{"formula": "α-cristobalite SiO2(101) with 4.9 Q3 silanols (single Si-OH) per nm²", "case": "reaction O-WF5* + GeH4 → O-WHF4* + GeH3F (ligand swap with a co-reactant; following O-H* + WF6 → O-WF5* + HF; the grafted W is bonded to one O of the surface), 1.63 nm² cell", "xc": "r2SCAN+rVV10", "d(W–H) at the TS (bond formed) [Å]": 1.78, "d(Ge–F) at the TS (bond formed) [Å]": 2.06, "d(H–Ge) at the TS (bond cleaved) [Å]": 1.79, "d(W–F) at the TS (bond cleaved) [Å]": 2.07, "lower bound on the imaginary mode frequency at the first-order saddle point [cm⁻¹]": 233}